First-principles data

1. CuCd4As3 (P-6m2), at 2 GPa: SCAN atomic volume 21.1 A^3/atom